First-principles data

hybrid DFT (HSE06) run on ScLuB2O6 [R-3, #148], -0.5% uniaxial strain along [0001] (remark: without LO-TO splitting) finished: highest-frequency Γ mode without LO–TO splitting = 1266 cm⁻¹
r2SCAN+rVV10 run on Ti2CaSrF10 [C2, #5] (remark: doubtful) finished: electron effective mass m* = 4.82 m_e
DFT-PBEsol run on AlZn3 [I4/mmm, #139] finished: bulk resistivity at room temperature = 4.2 μΩ-cm
hybrid DFT (HSE06) run on KLuO2 [P63/mmc] finished: theoretical energy gap = 5.41 eV
PET-OMat-S (machine-learned potential) run on Al4PAs2Sb [P-4m2] (remark: without LO-TO splitting) finished: highest-frequency Γ mode without LO–TO splitting = 406 cm⁻¹
DFT (LDA) run on ScZn2Al [P4/mmm], on the lattice of ScZn2Ga finished: electronic DOS in a window of about ±0.2 eV centered on the Fermi energy = 0.606 states/eV per atom, Fermi-surface average of v_F = 5.317 10⁵ m/s
SevenNet-l3i5 (machine-learned potential) run on Ca4SeTe3 [Cmmm, #65], -1.5% uniaxial strain along [010] finished: volume per atom = 30.9 A^3/atom
HSEsol+SOC run on Y3ZnCd2In6 [C2/m] finished: electronic DOS in a window of about ±0.4 eV centered on the Fermi energy = 0.291 states/eV per atom, excess enthalpy over a mechanical mixture of P4/mmm YZnIn2 and P4/mmm YCdIn2 = 2.716 meV atom⁻¹